formula; symmetry; method; result
CaLa2FeO6 (calcium lanthanum iron oxide); #2; r²SCAN+U; "bulk modulus divided by modulus of rigidity 2.77; longitudinal sound velocity 5.85 km/s; transverse wave speed cT 2.89 km/s; Debye-averaged speed of sound 3.24 km/s; T_Debye 412 K; minimum lattice thermal conductivity κ_min 1.2 W/(m K)"
In3SBr7; #156; r²SCAN+rVV10; V/N 29.1 Å³/atom
C14H12ClNO; Pc; r²SCAN+rVV10; "energy above the convex hull 226 meV atom⁻¹; E_coh per atom 5.09 eV atom⁻¹; density 1.47 g/cm^3"
ZnCoF6; P-31c; r²SCAN+U; "average Bader charge of Zn 1.60 e; average Bader charge of Co 2.02 e; average Bader charge of F -0.60 e"